| formula | symmetry | system | theory | remark | result |
|---|---|---|---|---|---|
| BaYAgTe3 | Cmcm | Bi substituting for Te (3-fold site), 1 in 18 | DFT-HSE06 | - | theoretical widest gap near the Fermi level 1.049 eV; theoretical gap between filled and empty levels 0.000 eV |
| TiCoAl | Cmcm | (010) surface, 10.4 Å film | HSE12 | doubtful: it includes the strain energy of another functional's geometry | surface energy 1.8 J/m² |
| Mn4CoAl5 | P4/mmm | (110) surface, 7.8 Å film | DFT-PBEsol | - | density of states within about 0.2 eV of the Fermi level 0.715 states/eV per atom; largest spin moment on one atom 2.863 μB |
| hexagonal TeZn | P63mc, no. 186 | Ta_Zn, on 1 of 18 sublattice sites | PET-OMat-S (machine-learned potential) | - | substitution energy 3.3 eV |
| BiO6Ru3 | R3, no. 146 | - | vdW-DF2 | - | density of states within about 0.4 eV of the Fermi level 0.663 states/eV per atom |
| Ca2Rh2Sb | C2/c, no. 15 | - | DFT-PBEsol | - | shortest distance between two atoms 2.605 Å |
| Ca2HN | R-3m, no. 166 | v_Ca^{0}, 28-atom host supercell | TM | - | net spin moment of the cell 2 μB; largest spin moment on one atom 0.378 μB |
| Cd3PbSSe3 | Pmm2, no. 25 | - | DFT-PBEsol | - | formation energy -0.5 eV per atom |
| HfS9SeSn4 | Cm, no. 8 | ultrathin sheet, 2 monolayers | r2SCAN+D3(BJ) | - | theoretical smallest direct gap 1.343 eV |
| CoNi3Pd (11-20) surface | R3m, no. 160 | film 3.8 angstroms in thickness | DFT-PBEsol | - | work function 4.7 eV |
| AuCo3Sn2 (10-10) surface | P-3m1, no. 164 | film 14.9 angstroms in thickness | DFT (LDA) | - | magnetic moment 0.4 μB per atom |
| PPd6Sn2 | P31m, no. 157 | As_Sn, on 1 of 12 sublattice sites | DFT-PBEsol | - | density of states within about 0.4 eV of the Fermi level 0.278 states/eV per atom |